Relaxed structures from a DFT study of N on O's site next to a vacancy of Al in Al2O3 (R-3c)

They can include metastable forms, forms that only their symmetry keeps from distorting, and reference structures, such as a clean host or a free molecule. Many lattices were held, and may come from another functional. Learned potentials proposed many of the starting structures, and made any amorphous part.

A supercell with the defect (31 Al, 1 N and 47 O atoms, charge -3, net moment 1 μB), relaxed in r2SCAN:
79
Lattice="4.7596 8.2438 0 9.5191 0 0 4.7596 -2.7479 -8.6642" pbc="T T T"
Al 9.561 -0.009 -8.42
Al 14.247 -0.03 -8.419
Al 11.897 4.124 -8.419
Al 16.65 4.163 -8.405
O 7.859 -0.107 -7.7
O 15.01 1.495 -7.698
O 8.068 2.736 -7.699
O 5.661 -1.383 -7.56
O 10.44 -1.392 -7.573
O 12.608 -0.108 -7.578
O 10.265 1.476 -7.566
O 12.82 2.75 -7.618
O 10.252 4.005 -7.606
O 15.011 4.033 -7.567
O 12.619 5.613 -7.608
O 17.394 5.627 -7.574
Al 11.911 1.414 -6.72
Al 9.546 5.467 -6.714
Al 14.233 5.473 -6.716
Al 7.105 -1.246 -6.251
Al 9.421 2.652 -6.255
Al 14.413 2.705 -6.253
Al 11.899 -1.373 -6.248
O 8.794 -1.456 -5.469
O 13.388 1.337 -5.489
O 8.746 4.221 -5.497
O 13.574 4.21 -5.47
O 4.016 -1.494 -5.398
O 11.181 0.102 -5.402
O 11.164 2.62 -5.447
O 10.969 5.508 -5.444
O 15.746 5.508 -5.398
O 6.368 0.039 -5.292
O 8.684 1.366 -5.297
O 6.382 2.706 -5.301
Al 4.762 0.007 -4.553
Al 7.161 4.106 -4.556
Al 9.512 -0.003 -4.546
Al 11.887 4.1 -4.437
Al 7.142 1.375 -4.259
Al 11.892 1.378 -4.113
Al 9.537 5.499 -4.105
Al 14.323 5.478 -4.115
O 12.667 2.786 -3.372
O 10.335 4.1 -3.39
N 12.651 5.475 -3.38
O 3.296 -0.008 -3.265
O 7.859 5.393 -3.266
O 15.042 7.003 -3.269
O 8.066 0.011 -3.22
O 5.475 1.269 -3.228
O 10.294 1.273 -3.178
O 7.872 2.865 -3.227
O 5.665 4.144 -3.18
O 10.212 6.958 -3.176
Al 4.636 2.784 -2.421
Al 9.608 2.833 -2.416
Al 11.9 6.806 -2.378
Al 7.144 6.872 -2.416
Al 4.784 0.022 -1.953
Al 7.131 4.081 -1.951
Al 9.496 0.031 -1.949
O 1.642 -0.122 -1.085
O 6.412 -0.108 -1.062
O 4.029 1.472 -1.105
O 8.788 1.494 -1.057
O 6.214 2.743 -1.055
O 8.772 4.021 -1.106
O 6.425 5.606 -1.094
O 8.589 6.892 -1.087
O 13.376 6.904 -1.081
O 10.972 2.76 -0.964
O 4.022 4.012 -0.979
O 11.177 5.614 -0.956
Al 4.79 5.535 -0.251
Al 2.389 1.336 -0.246
Al 7.14 1.377 -0.245
Al 9.473 5.509 -0.247
Al 11.896 4.125 -0.002

A supercell with the defect (31 Al, 1 N and 47 O atoms, charge -3, net moment 1 μB), relaxed in HSE06:
79
Lattice="4.7596 8.2438 0 9.5191 0 0 4.7596 -2.7479 -8.6642" pbc="T T T"
Al 9.562 -0.008 -8.419
Al 14.248 -0.03 -8.418
Al 11.897 4.124 -8.418
Al 16.649 4.163 -8.404
O 7.859 -0.108 -7.702
O 15.01 1.496 -7.7
O 8.069 2.736 -7.701
O 5.661 -1.383 -7.559
O 10.44 -1.392 -7.573
O 12.609 -0.109 -7.578
O 10.266 1.476 -7.564
O 12.82 2.751 -7.618
O 10.253 4.004 -7.606
O 15.011 4.033 -7.565
O 12.617 5.613 -7.607
O 17.394 5.626 -7.575
Al 11.912 1.415 -6.721
Al 9.547 5.466 -6.715
Al 14.232 5.474 -6.717
Al 9.423 2.651 -6.253
Al 14.413 2.707 -6.25
Al 11.899 -1.373 -6.247
Al 7.103 -1.247 -6.249
O 8.794 -1.455 -5.47
O 13.389 1.337 -5.49
O 8.746 4.219 -5.498
O 13.575 4.212 -5.469
O 4.016 -1.495 -5.398
O 11.182 0.102 -5.402
O 11.165 2.619 -5.446
O 10.967 5.508 -5.444
O 15.746 5.508 -5.397
O 6.368 0.038 -5.29
O 8.685 1.366 -5.295
O 6.381 2.706 -5.299
Al 4.762 0.006 -4.554
Al 7.161 4.106 -4.556
Al 9.512 -0.003 -4.547
Al 11.886 4.098 -4.437
Al 7.143 1.374 -4.259
Al 11.893 1.377 -4.112
Al 9.537 5.499 -4.104
Al 14.324 5.478 -4.115
O 12.668 2.786 -3.374
O 10.334 4.1 -3.391
N 12.65 5.477 -3.382
O 3.297 -0.009 -3.265
O 7.858 5.392 -3.267
O 15.042 7.004 -3.269
O 8.068 0.011 -3.221
O 5.475 1.267 -3.228
O 10.294 1.274 -3.177
O 7.871 2.866 -3.228
O 5.664 4.144 -3.179
O 10.212 6.957 -3.176
Al 4.635 2.782 -2.423
Al 9.606 2.834 -2.418
Al 11.902 6.809 -2.379
Al 7.144 6.871 -2.417
Al 4.784 0.022 -1.953
Al 7.13 4.08 -1.95
Al 9.496 0.032 -1.948
O 1.642 -0.122 -1.085
O 6.413 -0.108 -1.063
O 4.029 1.471 -1.106
O 8.788 1.495 -1.057
O 6.213 2.742 -1.055
O 8.771 4.02 -1.107
O 6.425 5.606 -1.094
O 8.589 6.891 -1.087
O 13.376 6.904 -1.083
O 10.971 2.76 -0.962
O 4.023 4.011 -0.976
O 11.177 5.614 -0.954
Al 4.789 5.536 -0.251
Al 2.39 1.336 -0.247
Al 7.14 1.377 -0.246
Al 9.473 5.508 -0.248
Al 11.896 4.125 -0.002

A supercell with the defect (31 Al, 1 N and 47 O atoms, charge -3, net moment 1 μB), relaxed in PBEsol:
79
Lattice="4.7596 8.2438 0 9.5191 0 0 4.7596 -2.7479 -8.6642" pbc="T T T"
Al 9.558 -0.012 -8.416
Al 14.246 -0.026 -8.417
Al 11.897 4.124 -8.413
Al 16.653 4.162 -8.404
O 7.856 -0.104 -7.692
O 15.014 1.495 -7.691
O 8.066 2.732 -7.692
O 5.661 -1.382 -7.565
O 10.44 -1.395 -7.572
O 12.605 -0.108 -7.579
O 10.264 1.478 -7.57
O 12.824 2.75 -7.615
O 10.25 4.001 -7.602
O 15.01 4.031 -7.571
O 12.615 5.617 -7.602
O 17.395 5.63 -7.576
Al 11.908 1.414 -6.723
Al 9.545 5.469 -6.718
Al 14.235 5.471 -6.717
Al 7.106 -1.246 -6.25
Al 9.42 2.655 -6.254
Al 14.411 2.702 -6.252
Al 11.898 -1.373 -6.247
O 8.796 -1.458 -5.466
O 13.384 1.335 -5.488
O 8.746 4.225 -5.496
O 13.573 4.207 -5.47
O 4.017 -1.494 -5.4
O 11.18 0.103 -5.404
O 11.163 2.623 -5.447
O 10.97 5.508 -5.446
O 15.745 5.506 -5.399
O 6.368 0.043 -5.295
O 8.68 1.364 -5.301
O 6.385 2.702 -5.305
Al 4.762 0.006 -4.553
Al 7.159 4.106 -4.556
Al 9.513 -0.001 -4.545
Al 11.89 4.103 -4.443
Al 7.142 1.374 -4.254
Al 11.894 1.38 -4.113
Al 9.537 5.497 -4.104
Al 14.321 5.477 -4.11
O 12.665 2.793 -3.368
O 10.339 4.1 -3.388
N 12.647 5.474 -3.384
O 3.297 -0.005 -3.263
O 7.859 5.392 -3.264
O 15.041 7.003 -3.267
O 8.064 0.011 -3.219
O 5.477 1.271 -3.227
O 10.295 1.27 -3.178
O 7.873 2.862 -3.227
O 5.67 4.144 -3.18
O 10.207 6.959 -3.177
Al 4.638 2.787 -2.421
Al 9.609 2.83 -2.417
Al 11.899 6.802 -2.383
Al 7.145 6.872 -2.416
Al 4.783 0.024 -1.95
Al 9.496 0.028 -1.946
Al 7.134 4.081 -1.948
O 1.641 -0.125 -1.083
O 6.413 -0.11 -1.064
O 4.029 1.473 -1.1
O 8.79 1.498 -1.061
O 6.209 2.743 -1.058
O 8.773 4.019 -1.102
O 6.429 5.606 -1.093
O 8.588 6.895 -1.085
O 13.375 6.903 -1.078
O 10.974 2.763 -0.972
O 4.019 4.011 -0.986
O 11.179 5.61 -0.965
Al 4.79 5.531 -0.253
Al 2.385 1.337 -0.248
Al 7.14 1.377 -0.249
Al 9.476 5.512 -0.25
Al 11.896 4.125 -0.003

A supercell with the defect (31 Al, 1 N and 47 O atoms, charge -3, net moment 1 μB), relaxed in RPBE:
79
Lattice="4.7596 8.2438 0 9.5191 0 0 4.7596 -2.7479 -8.6642" pbc="T T T"
Al 9.558 -0.011 -8.417
Al 14.247 -0.026 -8.417
Al 11.897 4.124 -8.414
Al 16.653 4.161 -8.404
O 7.859 -0.099 -7.685
O 15.018 1.49 -7.684
O 8.06 2.732 -7.685
O 5.658 -1.382 -7.565
O 10.436 -1.395 -7.572
O 12.607 -0.104 -7.579
O 10.265 1.474 -7.57
O 12.82 2.75 -7.614
O 10.252 4.004 -7.602
O 15.012 4.034 -7.571
O 12.618 5.613 -7.602
O 17.398 5.625 -7.576
Al 11.908 1.415 -6.722
Al 9.547 5.469 -6.716
Al 14.234 5.471 -6.716
Al 9.42 2.655 -6.254
Al 14.412 2.702 -6.252
Al 11.898 -1.373 -6.247
Al 7.107 -1.245 -6.25
O 8.793 -1.456 -5.466
O 13.387 1.338 -5.486
O 8.747 4.221 -5.494
O 13.569 4.203 -5.468
O 4.015 -1.491 -5.4
O 11.178 0.1 -5.404
O 11.16 2.628 -5.446
O 10.977 5.508 -5.444
O 15.748 5.506 -5.399
O 6.365 0.047 -5.305
O 8.679 1.36 -5.309
O 6.389 2.704 -5.314
Al 4.763 0.007 -4.554
Al 7.159 4.105 -4.557
Al 9.511 -0.001 -4.547
Al 11.89 4.104 -4.437
Al 7.142 1.375 -4.259
Al 11.893 1.381 -4.112
Al 9.538 5.497 -4.103
Al 14.319 5.477 -4.11
O 12.66 2.791 -3.36
O 10.341 4.106 -3.377
N 12.651 5.471 -3.375
O 3.293 -0.005 -3.263
O 7.861 5.395 -3.265
O 15.042 7 -3.267
O 8.058 0.011 -3.221
O 5.48 1.276 -3.228
O 10.294 1.274 -3.18
O 7.876 2.857 -3.228
O 5.666 4.143 -3.182
O 10.212 6.957 -3.179
Al 4.637 2.787 -2.421
Al 9.61 2.831 -2.417
Al 11.899 6.801 -2.383
Al 7.145 6.872 -2.416
Al 4.784 0.025 -1.951
Al 9.494 0.028 -1.948
Al 7.134 4.08 -1.949
O 1.638 -0.121 -1.084
O 6.411 -0.107 -1.064
O 4.027 1.471 -1.1
O 8.788 1.494 -1.062
O 6.213 2.743 -1.059
O 8.772 4.023 -1.102
O 6.427 5.602 -1.093
O 8.593 6.895 -1.086
O 13.378 6.902 -1.078
O 10.98 2.764 -0.98
O 4.015 4.017 -0.994
O 11.176 5.604 -0.973
Al 4.79 5.531 -0.253
Al 2.386 1.338 -0.248
Al 7.14 1.377 -0.249
Al 9.477 5.511 -0.25
Al 11.896 4.125 -0.003
